Computed values

[rev-vdW-DF2] Hf(NEtMe)4 adsorbed on bare Al(111), molecularly adsorbed at 0.69 per nm²: shortest bond from adsorbate N to surface Al = 1.99 Å
[r²SCAN+rVV10] atomic N adsorbed on AlN(0001), with three F for every four top Al atoms, coverage 1.00 per nm² (remark: the slab has an unscreened polarization field; a bond of the surface opens): shortest bond from adsorbate N to surface Al = 1.89 Å, shortest interfacial N–N bond (adsorbate–surface) = 1.44 Å